First-principles data

A Zn atom (bonded to 4 O; 2.90 Å from the defect) at interstitial H (charge +1; as a hydroxyl; nearest metals Ga at 2.6 Å, In at 2.6 Å, Zn at 2.6 Å, Zn at 2.9 Å and Ga at 3.2 Å) in amorphous InGaZnO4 was studied in LAK on r2SCAN geometries (remark: such values missed their lab check; a learned potential made the glass; includes a lasting rearrangement of the glass), where its quadrupole coupling C_Q of ⁶⁷Zn equals 25.9 MHz.